PtBaH₆ in R3̄m was studied in DFT-PBE, where its crystallographic density Dx equals 5.69 g/cm³, its formation energy with respect to competing phases equals -70 meV/atom and its E_coh per atom equals 3.02 eV per atom.

Co₂ZnF₆ in P4₂/mnm was studied in r²SCAN+U, where its crystallographic density Dx equals 4.71 g/cm³.